Relaxed structures from a DFT study of these cases:
- a Ge vacancy with added 2 H near the interface of pseudomorphic Si0.5Ge0.5 on Si(001)
- a Ge vacancy near the interface of pseudomorphic Si0.5Ge0.5 on Si(001)

They can include metastable forms and reference structures, such as a clean host or a free molecule. Learned potentials proposed many of the starting structures, and made any amorphous part.

A periodic cell (Ge59H2Si180, charge -2), relaxed in r2SCAN:
241
Lattice="12.174 0 0 0 12.174 0 0 0 33.1968" pbc="T T T"
Ge 7.906 0.601 0.702
Si 11.586 1.823 0.688
Si 3.042 3.029 0.74
Si 6.671 4.27 0.681
Ge 10.342 5.475 0.678
Ge 1.831 6.675 0.727
Si 5.464 7.968 0.698
Ge 9.115 9.165 0.711
Ge 0.623 10.317 0.71
Si 4.265 11.577 0.735
Ge 0.022 0.026 2.124
Si 3.651 1.214 2.119
Ge 7.249 2.46 2.12
Ge 10.993 3.633 2.112
Si 2.413 4.822 2.123
Ge 6.072 6.112 2.063
Ge 9.783 7.32 2.141
Si 1.225 8.503 2.133
Si 4.891 9.767 2.105
Si 8.482 10.965 2.134
Si 1.863 0.62 3.524
Si 5.442 1.799 3.526
Ge 9.124 3.047 3.536
Si 0.625 4.263 3.531
Ge 4.228 5.482 3.512
Ge 7.897 6.728 3.536
Si 11.635 7.882 3.528
Ge 3.054 9.154 3.515
Si 6.684 10.364 3.517
Ge 10.316 11.558 3.52
Si 6.086 0.003 4.902
Si 0.023 6.069 4.902
Si 3.645 7.313 4.911
Si 7.281 8.562 4.902
Ge 10.992 9.701 4.917
Si 2.467 11.009 4.912
Ge 9.724 1.215 5.002
Ge 1.223 2.432 4.953
Ge 4.862 3.626 4.955
Ge 8.499 4.878 4.981
Si 7.848 0.624 6.338
Ge 1.845 6.667 6.323
Ge 5.473 7.904 6.301
Ge 9.118 9.078 6.325
Ge 0.649 10.415 6.34
Si 4.275 11.597 6.277
Si 11.575 1.822 6.385
Si 3.035 3.064 6.375
Si 6.684 4.227 6.366
Ge 10.397 5.481 6.366
Ge 3.673 1.216 7.736
Si 7.274 2.427 7.731
Si 10.993 3.627 7.744
Ge 4.852 9.782 7.709
Ge 8.542 10.977 7.713
Si 0.009 0.036 7.783
Si 2.456 4.856 7.762
Ge 6.095 6.059 7.772
Si 9.719 7.282 7.777
Ge 1.191 8.52 7.754
Si 1.839 0.616 9.141
Ge 9.125 3.052 9.105
Si 10.374 11.527 9.123
Si 5.489 1.877 9.15
Ge 0.621 4.266 9.18
Si 4.248 5.449 9.156
Si 7.94 6.666 9.153
Ge 11.53 7.873 9.211
Ge 3.033 9.151 9.184
Ge 6.703 10.365 9.159
Ge 9.738 1.164 10.507
Si 1.295 2.411 10.536
Si 4.848 3.654 10.548
Si 2.4 11.002 10.538
Ge 6.113 0.07 10.576
Ge 8.653 4.917 10.604
Si 12.13 6.052 10.637
Ge 3.656 7.265 10.59
Ge 7.326 8.492 10.567
Si 10.914 9.746 10.553
Ge 11.628 1.758 11.88
Ge 6.712 4.252 11.925
Ge 0.579 10.373 11.944
Ge 4.214 11.616 11.948
Si 7.951 0.629 11.999
Si 3.048 3.078 11.959
Si 1.809 6.625 11.953
Si 5.496 7.885 11.966
Si 9.135 9.163 11.971
Ge 10.529 5.205 12.219
H 11.189 3.074 12.55
Si 3.638 1.277 13.343
Ge 9.735 7.274 13.304
Ge 1.203 8.475 13.33
Ge 4.881 9.732 13.33
Si 8.56 10.98 13.342
Si 12.153 0.004 13.385
Si 7.352 2.448 13.356
Si 2.369 4.846 13.387
Ge 6.065 6.078 13.41
H 10.367 3.434 14.251
Si 0.385 4.25 14.536
Ge 1.81 0.669 14.745
Ge 5.489 1.85 14.75
Si 4.19 5.457 14.756
Si 7.935 6.679 14.76
Ge 11.52 7.943 14.797
Ge 3.048 9.091 14.776
Ge 6.73 10.389 14.756
Si 10.344 11.577 14.753
Si 9.051 3.055 14.853
Ge 1.164 2.585 16.099
Ge 0.021 6.019 16.115
Si 6.072 0.017 16.176
Ge 9.693 1.206 16.189
Si 4.843 3.685 16.156
Si 8.486 4.889 16.181
Si 3.642 7.254 16.173
Ge 7.313 8.495 16.168
Si 10.941 9.794 16.168
Ge 2.426 10.977 16.174
Si 11.562 1.853 17.538
Si 3.038 3.056 17.529
Si 6.66 4.288 17.531
Si 10.333 5.472 17.526
Si 1.816 6.702 17.542
Si 5.446 7.9 17.542
Si 7.865 0.589 17.575
Si 9.148 9.151 17.551
Si 0.574 10.37 17.554
Si 4.272 11.583 17.554
Si 12.163 0.031 18.904
Si 3.65 1.241 18.902
Si 7.279 2.453 18.897
Si 10.932 3.659 18.904
Si 2.434 4.878 18.901
Si 6.068 6.095 18.918
Si 9.746 7.305 18.891
Si 1.208 8.531 18.895
Si 4.857 9.74 18.9
Si 8.502 10.951 18.926
Si 1.822 0.625 20.263
Si 5.468 1.837 20.273
Si 9.11 3.052 20.265
Si 0.598 4.269 20.255
Si 4.245 5.488 20.277
Si 7.912 6.707 20.258
Si 11.562 7.917 20.263
Si 3.028 9.147 20.265
Si 6.678 10.338 20.277
Si 10.338 11.582 20.267
Si 6.08 0.006 21.629
Si 9.723 1.228 21.631
Si 1.206 2.448 21.624
Si 4.859 3.662 21.636
Si 8.511 4.88 21.626
Si 12.17 6.091 21.626
Si 3.64 7.319 21.629
Si 7.295 8.519 21.636
Si 10.949 9.748 21.621
Si 2.428 10.974 21.627
Si 7.904 0.61 22.994
Si 11.554 1.837 22.987
Si 3.031 3.053 22.991
Si 6.688 4.272 22.992
Si 10.341 5.484 22.986
Si 1.817 6.706 22.991
Si 5.468 7.917 22.994
Si 9.125 9.137 22.989
Si 0.599 10.359 22.986
Si 4.252 11.577 22.99
Si 12.164 0.01 24.349
Si 4.862 9.748 24.349
Si 3.643 1.228 24.352
Si 7.298 2.441 24.35
Si 10.949 3.661 24.352
Si 2.427 4.879 24.353
Si 6.078 6.093 24.358
Si 9.734 7.31 24.351
Si 1.207 8.533 24.351
Si 8.517 10.961 24.355
Si 1.817 0.619 25.711
Si 5.471 1.834 25.712
Si 9.124 3.048 25.714
Si 0.601 4.272 25.714
Si 4.253 5.482 25.717
Si 7.909 6.7 25.715
Si 11.557 7.922 25.715
Si 3.036 9.139 25.709
Si 6.688 10.352 25.713
Si 10.342 11.571 25.716
Si 6.08 0.006 27.072
Si 9.734 1.224 27.079
Si 1.212 2.446 27.075
Si 4.867 3.656 27.077
Si 8.516 4.872 27.078
Si 12.167 6.097 27.079
Si 3.643 7.312 27.072
Si 7.298 8.526 27.075
Si 10.95 9.747 27.081
Si 2.429 10.966 27.07
Si 7.904 0.614 28.435
Si 11.564 1.834 28.438
Si 3.04 3.051 28.437
Si 6.691 4.262 28.441
Si 10.342 5.482 28.44
Si 1.821 6.706 28.44
Si 5.47 7.913 28.431
Si 9.121 9.138 28.441
Si 0.608 10.358 28.435
Si 4.254 11.572 28.433
Si 0.008 0.01 29.8
Si 3.646 1.223 29.798
Si 7.296 2.433 29.806
Si 10.956 3.657 29.803
Si 2.436 4.88 29.799
Si 6.076 6.088 29.799
Si 9.727 7.308 29.8
Si 1.215 8.537 29.8
Si 4.864 9.74 29.787
Si 8.514 10.967 29.802
Si 11.558 7.923 31.15
Si 1.833 0.611 31.174
Si 5.463 1.832 31.169
Si 9.128 3.041 31.161
Si 0.617 4.26 31.16
Si 4.257 5.484 31.173
Si 7.896 6.7 31.161
Si 3.047 9.138 31.161
Si 6.681 10.353 31.155
Si 10.351 11.578 31.151
Si 9.764 1.226 32.525
Si 1.233 2.44 32.538
Si 4.844 3.652 32.541
Si 8.484 4.859 32.51
Si 0.004 6.095 32.493
Si 3.666 7.322 32.527
Si 7.277 8.528 32.517
Si 10.953 9.751 32.502
Si 2.47 10.962 32.535
Si 6.055 12.169 32.52

A periodic cell (Ge59H2Si180, charge -2), relaxed in r2SCAN:
241
Lattice="12.174 0 0 0 12.174 0 0 0 33.1968" pbc="T T T"
Ge 7.904 0.6 0.701
Si 11.584 1.822 0.688
Si 3.039 3.028 0.739
Si 6.668 4.269 0.682
Ge 10.339 5.475 0.679
Ge 1.829 6.674 0.726
Si 5.461 7.968 0.697
Ge 9.114 9.164 0.71
Ge 0.623 10.315 0.712
Si 4.263 11.577 0.735
Ge 0.019 0.025 2.124
Si 3.648 1.213 2.12
Ge 7.246 2.457 2.12
Ge 10.99 3.631 2.113
Si 2.409 4.821 2.123
Ge 6.067 6.112 2.063
Ge 9.778 7.319 2.141
Si 1.223 8.499 2.135
Si 4.888 9.766 2.105
Si 8.478 10.964 2.133
Si 1.861 0.62 3.523
Si 5.439 1.796 3.526
Ge 9.121 3.046 3.536
Si 0.62 4.262 3.532
Ge 4.223 5.481 3.512
Ge 7.891 6.728 3.536
Si 11.63 7.881 3.527
Ge 3.053 9.15 3.517
Si 6.682 10.363 3.515
Ge 10.312 11.557 3.519
Si 0.016 6.068 4.902
Si 3.642 7.31 4.916
Si 7.278 8.561 4.903
Ge 10.986 9.7 4.916
Si 2.462 11.006 4.908
Si 6.082 12.173 4.901
Ge 9.719 1.213 5.001
Ge 1.218 2.43 4.952
Ge 4.857 3.623 4.952
Ge 8.493 4.877 4.98
Si 7.843 0.621 6.337
Ge 1.837 6.667 6.324
Ge 5.471 7.902 6.306
Ge 9.113 9.08 6.327
Ge 0.643 10.412 6.338
Si 4.27 11.592 6.273
Si 11.57 1.82 6.383
Si 3.03 3.062 6.373
Si 6.678 4.224 6.365
Ge 10.389 5.48 6.366
Ge 3.671 1.211 7.729
Si 7.267 2.423 7.729
Si 10.985 3.624 7.742
Ge 4.846 9.781 7.713
Ge 8.537 10.978 7.717
Si 0.001 0.033 7.781
Si 2.446 4.854 7.758
Ge 6.085 6.054 7.773
Si 9.714 7.282 7.778
Ge 1.181 8.52 7.758
Si 1.838 0.606 9.13
Si 5.482 1.871 9.148
Ge 9.118 3.046 9.104
Si 10.367 11.532 9.128
Ge 0.612 4.262 9.176
Si 4.236 5.444 9.154
Si 7.929 6.671 9.151
Ge 11.523 7.868 9.217
Ge 3.025 9.147 9.185
Ge 6.695 10.371 9.163
Ge 9.726 1.165 10.518
Si 1.287 2.399 10.518
Si 4.838 3.648 10.542
Si 2.396 10.999 10.536
Ge 6.114 0.076 10.585
Ge 8.598 4.906 10.591
Si 12.086 6.025 10.64
Ge 3.638 7.256 10.591
Ge 7.313 8.493 10.569
Si 10.905 9.747 10.554
Ge 11.627 1.771 11.873
Si 3.042 3.047 11.942
Ge 6.688 4.222 11.939
Si 1.77 6.63 11.942
Ge 0.571 10.384 11.943
Ge 4.211 11.612 11.946
Si 7.937 0.656 12.019
Si 5.481 7.878 11.966
Si 9.125 9.171 11.973
Ge 10.425 5.18 12.208
H 11.173 3.111 12.494
Si 3.647 1.27 13.348
Si 2.409 4.848 13.343
Ge 9.696 7.268 13.304
Ge 1.197 8.482 13.33
Ge 4.883 9.731 13.33
Si 8.56 10.994 13.339
Si 12.141 0.015 13.386
Si 7.397 2.476 13.41
Ge 6.066 6.074 13.404
H 11.578 3.792 14.223
Si 9.293 3.205 14.595
Ge 1.821 0.643 14.737
Ge 5.505 1.85 14.739
Si 0.677 4.283 14.824
Si 4.202 5.453 14.768
Si 7.922 6.67 14.78
Ge 11.501 7.955 14.776
Ge 3.05 9.083 14.773
Ge 6.733 10.393 14.755
Si 10.335 11.605 14.758
Ge 9.698 1.335 16.074
Si 8.521 4.824 16.102
Si 6.089 0.027 16.174
Ge 1.252 2.475 16.228
Si 4.874 3.677 16.158
Ge 0.005 6.099 16.194
Si 3.649 7.255 16.176
Ge 7.311 8.499 16.168
Si 10.932 9.808 16.16
Ge 2.437 10.963 16.18
Si 7.916 0.623 17.523
Si 11.533 1.843 17.541
Si 6.706 4.295 17.507
Si 10.298 5.462 17.524
Si 5.453 7.901 17.547
Si 9.147 9.157 17.55
Si 0.571 10.368 17.549
Si 3.109 3.058 17.579
Si 1.842 6.717 17.573
Si 4.29 11.581 17.553
Si 12.156 0.025 18.904
Si 3.675 1.223 18.927
Si 7.297 2.454 18.877
Si 10.941 3.665 18.903
Si 2.448 4.881 18.923
Si 6.081 6.087 18.907
Si 9.739 7.306 18.889
Si 1.21 8.545 18.911
Si 4.865 9.739 18.904
Si 8.508 10.977 18.901
Si 1.82 0.623 20.261
Si 5.498 1.839 20.274
Si 9.116 3.053 20.26
Si 0.603 4.269 20.261
Si 4.264 5.495 20.285
Si 7.91 6.71 20.259
Si 11.558 7.914 20.263
Si 3.036 9.153 20.271
Si 6.692 10.348 20.269
Si 10.335 11.578 20.267
Si 6.09 0.005 21.63
Si 9.728 1.23 21.628
Si 1.212 2.446 21.627
Si 4.872 3.662 21.636
Si 8.517 4.882 21.622
Si 0 6.094 21.629
Si 3.645 7.323 21.635
Si 7.299 8.525 21.631
Si 10.948 9.746 21.622
Si 2.428 10.975 21.632
Si 7.912 0.613 22.995
Si 11.558 1.837 22.987
Si 3.04 3.053 22.988
Si 6.697 4.273 22.994
Si 10.344 5.485 22.987
Si 1.82 6.709 22.993
Si 5.475 7.922 22.993
Si 9.127 9.136 22.99
Si 0.599 10.358 22.987
Si 4.258 11.579 22.989
Si 12.165 0.01 24.35
Si 3.648 1.228 24.353
Si 7.302 2.442 24.353
Si 10.952 3.661 24.352
Si 2.432 4.879 24.35
Si 6.082 6.096 24.357
Si 9.736 7.31 24.352
Si 1.208 8.533 24.353
Si 4.866 9.75 24.35
Si 8.52 10.961 24.355
Si 1.82 0.62 25.711
Si 5.475 1.835 25.713
Si 9.128 3.049 25.716
Si 0.605 4.272 25.713
Si 4.256 5.483 25.716
Si 7.911 6.702 25.716
Si 11.559 7.923 25.717
Si 3.038 9.14 25.709
Si 6.691 10.353 25.714
Si 10.343 11.572 25.717
Si 6.082 0.006 27.073
Si 9.735 1.224 27.081
Si 1.214 2.446 27.075
Si 4.866 3.657 27.076
Si 8.518 4.873 27.078
Si 12.169 6.097 27.078
Si 3.645 7.312 27.07
Si 7.299 8.527 27.076
Si 10.95 9.748 27.082
Si 2.43 10.967 27.069
Si 7.905 0.614 28.438
Si 11.565 1.834 28.439
Si 3.041 3.051 28.438
Si 6.692 4.262 28.44
Si 10.344 5.483 28.44
Si 1.823 6.706 28.439
Si 5.471 7.913 28.43
Si 9.121 9.139 28.442
Si 0.608 10.359 28.434
Si 4.255 11.572 28.433
Si 0.008 0.01 29.8
Si 3.646 1.222 29.799
Si 7.295 2.434 29.807
Si 10.956 3.657 29.803
Si 2.436 4.879 29.8
Si 6.076 6.088 29.797
Si 9.727 7.308 29.8
Si 1.215 8.537 29.798
Si 4.864 9.74 29.787
Si 8.514 10.966 29.804
Si 11.558 7.923 31.149
Si 1.833 0.61 31.174
Si 5.461 1.832 31.17
Si 9.127 3.041 31.161
Si 0.616 4.259 31.16
Si 4.258 5.484 31.173
Si 7.895 6.7 31.161
Si 3.045 9.138 31.16
Si 6.68 10.353 31.155
Si 10.352 11.577 31.152
Si 9.763 1.225 32.524
Si 1.231 2.439 32.538
Si 4.843 3.652 32.542
Si 8.482 4.859 32.51
Si 0.002 6.095 32.493
Si 3.664 7.322 32.526
Si 7.275 8.527 32.516
Si 10.953 9.75 32.503
Si 2.468 10.962 32.534
Si 6.052 12.168 32.52

A periodic cell (Ge59H2Si180), relaxed in HSE06:
241
Lattice="12.174 0 0 0 12.174 0 0 0 33.1968" pbc="T T T"
Ge 7.911 0.593 0.687
Si 11.592 1.817 0.676
Si 3.043 3.02 0.731
Si 6.672 4.267 0.669
Ge 10.342 5.472 0.668
Ge 1.829 6.671 0.713
Si 5.462 7.967 0.681
Ge 9.114 9.163 0.7
Ge 0.628 10.309 0.699
Si 4.268 11.573 0.721
Ge 6.074 6.114 2.047
Ge 0.026 0.018 2.112
Si 3.651 1.204 2.108
Ge 7.252 2.451 2.101
Ge 10.996 3.627 2.099
Si 2.409 4.816 2.106
Ge 9.785 7.32 2.13
Si 1.229 8.496 2.125
Si 4.894 9.764 2.087
Si 8.477 10.96 2.127
Si 1.866 0.61 3.516
Si 5.446 1.784 3.504
Ge 9.124 3.043 3.52
Si 0.627 4.257 3.518
Ge 4.225 5.481 3.486
Ge 7.895 6.735 3.527
Si 11.637 7.88 3.518
Ge 3.062 9.157 3.504
Si 6.677 10.357 3.505
Ge 10.317 11.554 3.508
Ge 1.223 2.424 4.939
Ge 4.863 3.618 4.913
Si 0.027 6.066 4.883
Si 3.659 7.315 4.891
Si 7.284 8.568 4.902
Ge 10.994 9.699 4.911
Si 2.467 11.002 4.911
Si 6.068 12.162 4.887
Ge 9.719 1.209 4.989
Ge 8.496 4.877 4.962
Si 7.834 0.601 6.307
Si 3.052 3.052 6.34
Si 6.671 4.222 6.333
Ge 10.398 5.479 6.343
Ge 1.854 6.676 6.292
Ge 5.476 7.905 6.302
Ge 9.122 9.092 6.331
Ge 0.644 10.417 6.345
Si 4.264 11.596 6.284
Si 11.572 1.813 6.37
Ge 3.645 1.221 7.746
Si 7.222 2.399 7.668
Si 10.992 3.624 7.716
Si 2.505 4.863 7.695
Ge 1.205 8.515 7.748
Ge 4.851 9.78 7.716
Ge 8.546 10.996 7.729
Si 0.001 0.041 7.79
Ge 6.098 6.044 7.761
Si 9.729 7.278 7.764
Ge 9.082 2.984 9.005
Si 5.479 1.861 9.141
Ge 0.682 4.265 9.082
Si 4.251 5.448 9.147
Si 7.947 6.669 9.134
Si 1.799 0.649 9.165
Ge 11.527 7.897 9.204
Ge 3.024 9.171 9.195
Ge 6.71 10.354 9.165
Si 10.378 11.553 9.152
Ge 9.725 1.216 10.536
Si 4.834 3.641 10.53
Ge 8.544 4.806 10.499
Si 0.059 6.034 10.547
Si 2.381 11.036 10.542
Ge 6.109 0.058 10.577
Si 1.249 2.478 10.551
Ge 3.662 7.272 10.581
Ge 7.336 8.468 10.575
Si 10.911 9.757 10.571
Ge 11.455 2.252 11.906
Ge 6.682 4.186 11.945
Ge 10.536 5.019 11.887
Si 7.955 0.561 12.006
Si 3.039 3.086 11.95
Si 1.805 6.697 11.964
Si 5.502 7.87 11.972
Si 9.184 9.021 11.981
Ge 0.522 10.546 11.952
Ge 4.204 11.622 11.954
Si 3.614 1.286 13.35
Ge 9.804 7.042 13.331
Ge 1.185 8.586 13.324
Ge 4.887 9.73 13.331
Si 8.59 10.888 13.347
Si 12.046 0.276 13.359
Si 7.3 2.365 13.378
Si 2.464 4.907 13.362
Ge 6.087 6.056 13.408
H 10.122 3.424 14.044
H 11.768 3.924 14.043
Ge 1.782 0.666 14.731
Si 10.345 11.594 14.739
Ge 5.447 1.822 14.781
Si 4.24 5.466 14.797
Si 7.945 6.618 14.781
Ge 11.544 7.926 14.786
Ge 3.055 9.093 14.783
Ge 6.74 10.369 14.762
Si 8.968 3.022 14.872
Si 0.759 4.329 14.851
Ge 9.692 1.195 16.203
Ge 1.247 2.479 16.244
Si 4.862 3.675 16.186
Si 8.477 4.859 16.224
Ge 0.039 6.105 16.238
Si 3.657 7.263 16.194
Ge 7.338 8.477 16.167
Si 10.941 9.794 16.151
Ge 2.417 10.974 16.176
Si 6.077 12.17 16.194
Si 7.862 0.589 17.597
Si 11.546 1.839 17.583
Si 3.099 3.06 17.61
Si 6.664 4.272 17.579
Si 10.324 5.457 17.566
Si 1.872 6.715 17.616
Si 5.468 7.892 17.554
Si 9.16 9.152 17.555
Si 0.572 10.352 17.556
Si 4.272 11.574 17.565
Si 12.162 0.005 18.924
Si 3.673 1.216 18.944
Si 7.284 2.439 18.933
Si 10.94 3.654 18.944
Si 6.073 6.092 18.943
Si 9.749 7.31 18.91
Si 1.217 8.544 18.934
Si 4.866 9.732 18.91
Si 8.507 10.946 18.937
Si 2.454 4.876 18.96
Si 1.824 0.61 20.279
Si 5.481 1.827 20.313
Si 9.114 3.043 20.293
Si 0.606 4.262 20.289
Si 4.266 5.486 20.321
Si 7.917 6.706 20.276
Si 11.568 7.909 20.284
Si 3.045 9.146 20.287
Si 6.684 10.334 20.289
Si 10.338 11.569 20.286
Si 9.731 1.218 21.649
Si 1.214 2.434 21.643
Si 8.517 4.878 21.643
Si 0.001 6.088 21.649
Si 10.952 9.739 21.64
Si 2.436 10.966 21.648
Si 4.871 3.654 21.667
Si 3.647 7.319 21.656
Si 7.3 8.518 21.65
Si 6.089 12.166 21.652
Si 7.912 0.603 23.011
Si 11.561 1.827 23.002
Si 3.037 3.044 23.009
Si 6.699 4.266 23.013
Si 10.345 5.48 23.003
Si 1.822 6.701 23.01
Si 5.476 7.915 23.012
Si 9.129 9.131 23.004
Si 0.605 10.35 23
Si 4.26 11.57 23.009
Si 12.17 0.001 24.361
Si 3.65 1.221 24.366
Si 7.307 2.435 24.365
Si 10.955 3.654 24.362
Si 2.431 4.872 24.365
Si 6.084 6.089 24.371
Si 9.737 7.305 24.364
Si 1.211 8.527 24.365
Si 4.868 9.742 24.366
Si 8.522 10.954 24.368
Si 1.823 0.612 25.719
Si 5.478 1.828 25.721
Si 9.132 3.041 25.724
Si 0.605 4.266 25.723
Si 4.258 5.476 25.724
Si 7.913 6.695 25.725
Si 11.561 7.916 25.725
Si 3.04 9.132 25.719
Si 6.694 10.347 25.724
Si 10.347 11.566 25.725
Si 6.086 0.001 27.078
Si 9.74 1.217 27.085
Si 1.217 2.44 27.079
Si 4.87 3.651 27.082
Si 8.521 4.866 27.083
Si 12.171 6.091 27.084
Si 3.646 7.304 27.076
Si 7.302 8.521 27.082
Si 10.953 9.741 27.085
Si 2.434 10.96 27.075
Si 7.909 0.609 28.439
Si 11.569 1.828 28.44
Si 3.044 3.046 28.438
Si 6.696 4.256 28.443
Si 10.346 5.477 28.442
Si 1.824 6.7 28.441
Si 5.473 7.906 28.432
Si 9.124 9.133 28.443
Si 0.611 10.353 28.435
Si 4.258 11.567 28.434
Si 0.013 0.004 29.797
Si 3.65 1.218 29.795
Si 7.3 2.428 29.805
Si 10.96 3.651 29.801
Si 2.438 4.873 29.797
Si 6.078 6.081 29.796
Si 9.728 7.303 29.797
Si 1.217 8.531 29.795
Si 4.867 9.734 29.783
Si 8.518 10.962 29.801
Si 11.559 7.919 31.141
Si 6.683 10.349 31.146
Si 10.357 11.573 31.144
Si 1.838 0.605 31.168
Si 5.465 1.828 31.163
Si 9.132 3.036 31.155
Si 0.62 4.253 31.155
Si 4.259 5.478 31.167
Si 7.897 6.695 31.155
Si 3.049 9.133 31.152
Si 9.771 1.219 32.514
Si 1.237 2.433 32.529
Si 4.844 3.646 32.535
Si 8.484 4.854 32.499
Si 0.003 6.091 32.481
Si 3.667 7.318 32.515
Si 7.277 8.524 32.506
Si 10.955 9.746 32.493
Si 2.475 10.956 32.524
Si 6.056 12.164 32.508
